Calculated properties

Task: estimate the PBE+D3(BJ) result for a 2D form of trigonal InGaSe2 (P-3m1, no. 164) (4 layers).
Answer: mean nearest-neighbor separation 2.571 angstrom, geometric thickness (center to center of the outermost atoms) 29.74 angstrom and average spacing between adjacent layers 8.169 angstrom

Q: What does GGA-PBEsol give for the (11-20) surface of wurtzite GaAs (P63mc) (6.0 Å film)?
A: The mean nearest-neighbor separation is 2.447 angstrom, the film thickness (nucleus to nucleus) is 4.456 angstrom and the minimum distance between any two atoms is 2.426 angstrom.